Simulation summary

According to r2SCAN+rVV10, the reaction O-Fe(iPr-amd)* + H2O + H2O → O-Fe(OH)* + HiPr-amd + H2O (co-reactant's ligand exchange; following O-H* + Fe(iPr-amd)2 → O-Fe(iPr-amd)* + HiPr-amd; the grafted Fe is bonded to one O and one OH of the surface; iPr-amd = N,N'-diisopropylacetamidinato) on hydroxylated α-cristobalite SiO2(101) with 4.9 single silanols per nm² (in-plane supercell area 1.63 nm²) has a zero-point energy correction to the activation energy from the adsorbed state of -0.18 eV, a zero-point energy correction to the transition-state energy relative to the separated reactants of 0.03 eV, a zero-point correction to the co-adsorption energy of both molecules before reaction of 0.21 eV and a ZPE(separated products) − ZPE(separated reactants) of 0.10 eV.

At the r2SCAN+rVV10 level, the etch step (*Ge)GeF3 + HF(g) + H2O(g) → *GeH + GeF4(g) + H2O(g) (HF breaking the last Ge-Ge back bond, with H2O as the proton's relay; once the site has reacted with 2 HF) on (111) surface of germanium with every outermost atom terminated by a single hydrogen atom (A_cell = 1.25 nm²) (remark: other bonds change too) shows a ZPE correction to the activation energy from the adsorbed state of -0.15 eV and a ZPE correction to the transition-state energy relative to the separated reactants of 0.03 eV.

At the r2SCAN+rVV10 level, the etch step (*Ge)(*Si)(*SiCl)SiCl + Cl(g) → (*Si)(*SiCl)SiCl2 + *Ge• (Cl• breaking the Si-Ge back bond, from the Si side; Ge in place of one of the site's Si neighbours) on (2×1)-reconstructed Si(100) carrying one Cl on every dimer atom (1.18 nm² slab cell) (remark: its electronic state is in doubt; other bonds change too; the etchant has already bound at the start; the path was followed in a higher electronic state; the saddle may be that of another motion) shows a zero-point correction to the activation barrier (from an intermediate) of -0.03 eV.